compound; symmetry; system; theory; remark; principal ¹⁹⁹Hg hyperfine value (smallest in size) [MHz]; principal ¹⁹⁹Hg hyperfine value (middle in size) [MHz]; principal ¹⁹⁹Hg hyperfine value (largest in size) [MHz]
rutile (titanium dioxide); -; Hg_{Ti}, charge -1, spin 1/2, about Ci symmetry, nucleus: Hg with 6 O at 2.11 to 2.31 Å, part of the defect and with the most spin; HSE06; "this charge is never the stable one; the isotropic part lacks core polarization"; -1217; -1476; -1753
diamond-cubic Ge; Fd-3m; Hg on Ge's site, at the measured lattice, charge 0, spin 1, about C3v symmetry, nucleus: Hg with 4 Ge at 2.50 to 2.57 Å, part of the defect and with the most spin; HSE06; "the ground state is unsure; probably depends on the cell's size; sensitive to the k-mesh; rough, as it's sensitive to the k-mesh; the isotropic part lacks core polarization"; -301; -301; -478